{"formula": "CaMgPb", "sg": "Pnma", "case": "(001) surface, ending in Ca over Pb", "xc": "r²SCAN", "surface energy [J/m2]": 0.8}
{"formula": "vanadium iron boride VFe2B4", "sg": "Immm, no. 71", "case": "(011) slab, terminated by half a plane of V, with Fe beneath", "xc": "r²SCAN", "mean surface energy [J/m²]": 3.32, "mean tensile surface stress averaged over directions [N/m]": 0.6}
{"formula": "Ba5Nb0.5Ta3.5O15", "sg": "P-3m1, no. 164", "case": "random-alloy phase", "xc": "r²SCAN", "formation energy [eV/atom]": -3.3}
{"formula": "octalithium silicate (Li8SiO6)", "sg": "P63cm, no. 185", "case": "(21-30) slab, terminated by LiO (out of Li2O), with LiO (out of Li2O), Li (out of Li2O), Li3O3, Li (out of Li2O) and Li beneath, from the bulk band edges", "xc": "HSE06", "ionization potential [eV]": 6.0}